First-principles data

a mean-field microkinetic model on optB88-vdW//rev-vdW-DF2 (worse than guessing on published processes) predicts that the three-step CpMo(CO)2(NO)–O2–H2 sequence for thermal ALD of Mo on Mo(110) (doses: 10 Pa for 2 s then 100 Pa for 10 s then 100 Pa for 10 s, with 5 s purges) (remark: this model missed its lab check; the model has no sink for the precursor's carbon, so any that stays limits growth; saturation is unsure, as dense layers rebuild the surface; self-limited growth, with solid MoO2 favoured) has a net Mo GPC at 300 °C of 0.75 atoms/nm². RPBE-D3//r2SCAN+rVV10 predicts that Mo(NMe2)4 adsorbed on bare Cu2O(111) (coverage 0.81 per nm², intact) (remark: not checked against measurements; partly dissociated, with a bond stretched by over 18%) has an adsorption energy E_ads (negative = exothermic) of -3.53 eV. harmonic transition-state theory on rev-vdW-DF2 predicts that the reaction Ru(EtCp)2* → Ru(EtCp)* + (EtCp)* on Ru(0001) precovered with 5.0 O per nm² (lateral cell area: 1.59 nm²) (remark: this method missed its lab check on clean surfaces' barriers; a lower path, on which other bonds change too, may exist; the path may rise further; any barrier to entering the layer is left out; only an estimate, as no saddle converged; may be too fast, as any rise to the separated fragments isn't counted) has a log₁₀ of the reaction probability per gas-surface collision at 300 °C, without blocking by the layer of -6.7. r2SCAN+rVV10 predicts that Ta_2 on α-Al2O3(0001) with 15.3 μ-OH per nm² (hydroxylated surface) (remark: this method missed its lab check; reactions weren't searched for, so a lower one may exist) has an energy of the surface-bond-breaking configuration relative to the lowest-energy intact configuration of -2.30 eV. r2SCAN predicts that wurtzite-type GaN with scandium substituted on 8.33% of the cation sites ((0001) film, biaxial strain ε = -3%, one Ga44Sc4N48 quasirandom cell, no domain walls) (remark: the same calculation in r2SCAN+rVV10 missed its lab check) has an effective d33 of a film clamped by its substrate, along the film normal of 1.07 pm/V. r2SCAN-D4//ωB97X-D3(BJ) gives the gas-phase dissociative ionization e⁻ + CuCl(vtms) → Cu(vtms)⁺ (rearranged) + Cl + 2 e⁻ (vtms: vinyltrimethylsilane) (remark: not checked against measurements) a thermochemical threshold Eth(0 K) of 10.80 eV. RPBE//rev-vdW-DF2 predicts that CH3CHNHCH3 adsorbed on NiSi(111) exposing both Ni and Si atoms (remark: the same calculation in rev-vdW-DF2 missed its lab check) has a formation energy E_f with respect to gaseous CH4, NH3 and H2 of 2.56 eV. transition-state theory on r2SCAN+rVV10 gives tricarbonyl(trimethylenemethane)ruthenium adsorbed on a full inhibitor layer of butylphosphonic acid (bound by BuPO3H2 + OH* → PC4H10O3* + H2O; 3.4 per nm²), less one molecule per cell, on OH-terminated amorphous SiO2 (4.1 OH nm⁻²) (slab cell with a surface area of 1.45 nm²) (remark: not checked against measurements; one patch of a glass that a learned potential made; the slab has a lower form; with estimated vibrations) a kB T² d ln k_des/dT for molecular desorption at 250 °C of 0.59 eV, a log10 of the desorption prefactor of the molecularly adsorbed species in s⁻¹ at 250 °C of 17.6, a log10[k_des,mol (s⁻¹)] at 150 °C of 10.5, a log10[k_des,mol (s⁻¹)] at 250 °C of 11.9 and a log10[k_des,mol (s⁻¹)] at 350 °C of 12.8. r2SCAN+rVV10 predicts that the reaction H(g) + H* → H2(g) (abstraction by a radical) at a surface Si atom at a step's edge on H-saturated 4H-SiC(000-1) with single-bilayer steps (lateral cell area of 2.62 nm²) (remark: not checked against measurements) has a reaction energy ΔE, separated reactants → separated products of -0.77 eV. rev-vdW-DF2//r2SCAN+rVV10 predicts that the reaction O-H* + HfI4 → O-HfI3* + HI on OH-terminated amorphous HfO2 (6.7 OH nm⁻²) (slab cell with a surface area of 1.19 nm²) (remark: not checked against measurements; one patch of a glass that a learned potential made) has an E(adsorbed products) − E(separated reactants) of -2.02 eV, an overall reaction energy, separated reactants to separated products of -1.60 eV and a by-product desorption energy of 0.42 eV. PBEsol + Boltzmann transport with a constant relaxation time predicts that hexagonal AlSrSi in P-6m2 (structure optimized with r2SCAN) (remark: the same calculation in r2SCAN missed its lab check on Hall coefficients for a constant mean free path; the mean Hall coefficient's sign depends on the scattering that is assumed) has a low-field Hall coefficient R0 for H ∥ a at T = 295 K of 0.587 ×10⁻¹⁰ m³/C, an ordinary weak-field Hall coefficient at 295 K with the field along the c axis (negative for electron-like carriers) of -0.386 ×10⁻¹⁰ m³/C and a 295 K ordinary Hall coeff. (low field, avg. over directions, − for electrons, + for holes) of 0.263 ×10⁻¹⁰ m³/C. optB88-vdW//rev-vdW-DF2 predicts that the dissociation step MoO2(NH)Cl(ad) → MoO2Cl(ad) + NH(ad) on β-Mo2N(001) with mixed Mo/N termination (remark: the same calculation in rev-vdW-DF2 missed its lab check; the program warned about an electronic state) has a forward activation barrier from the adsorbed reactant of 1.06 eV. HISS gives N occupying the oxygen site in amorphous 4:2:3 In-Ga-Zn oxide (O site originally coordinated by Zn (2.08 Å) and three In (2.11, 2.18 and 2.21 Å)) (remark: a learned potential made the glass; not checked against measurements, and a related check on crystals missed; one site in one model) a (−1/+1) level's depth below the conduction band minimum of 1.17 eV and a (−1/+1) level relative to the valence band maximum of 1.85 eV. harmonic transition-state theory on RPBE//rev-vdW-DF2 predicts that cleavage of fluorine from surface-bound SiHF2, with SiHF and F both staying adsorbed, on tetragonal WSi2(112) terminated by silicon (remark: the surface itself rearranges; no saddle, as the path falls straight to the products) has a log10 of the forward rate constant in s⁻¹ at 200 °C of 5.8, a log10 of the forward rate constant in s⁻¹ at 300 °C of 6.8, a log10 of the forward rate constant in s⁻¹ at 400 °C of 7.6 and a log10 of the reverse rate coefficient in s⁻¹ per surface site at 300 °C, for unit coverages of the reacting species of 6.4. r2SCAN gives a Ga atom (bonded to 5 O; 2.77 Å from the defect) at interstitial H (charge -1; as H on metal; nearest metals In at 1.9 Å, In at 2.0 Å, Ga at 2.8 Å, Ga at 3.0 Å and In at 3.1 Å) in amorphous In-Ga-Zn oxide (In:Ga:Zn = 10:1:1) (remark: such values missed their lab check; a learned potential made the glass; usually not the lowest form at this charge) a ⁷¹Ga quadrupole coupling constant (C_Q) of 19.1 MHz and a quadrupole asymmetry parameter η of 0.43. r2SCAN+rVV10 predicts that a CuInP2S6-type monolayer of CuInP2S6 (at +1% biaxial strain, relaxed from a polar start, dipole pointing up) (remark: not checked against measurements) has a valence band maximum at the Γ point with respect to the top-surface vacuum level of -6.058 eV and a vacuum-aligned CBM at the Gamma point (top-side vacuum reference) of -4.066 eV.